DFT results

Calculations on ordered Cd<sub>2</sub>NBr<sub>0.5</sub>I<sub>0.5</sub> [R-3m, #166] with PET-MAD-S 1.6 (machine-learned potential) yield a second-order elastic constant C<sub>11</sub> of 115.3 GPa, a second-order elastic constant C<sub>12</sub> of 57.71 GPa, a second-order elastic constant C<sub>13</sub> of 48.29 GPa, a second-order elastic constant C<sub>33</sub> of 121.9 GPa and a second-order elastic constant C<sub>44</sub> of -6.41 GPa.

With HISS, we obtain for Zr<sub>3</sub>TaC [Pm-3m, #221] an electronic density of states near the Fermi level (within about 0.4 eV) of 0.807 states/eV per atom.

Calculations on Nb2B3 [Imm2] with MS2 yield an electronic density of states near the Fermi level (within about 0.2 eV) of 0.486 states/eV per atom.

With r2SCAN, we obtain for YGaO3 [Pcca] a harmonic mean of the directional hole effective masses of 0.924 mₑ.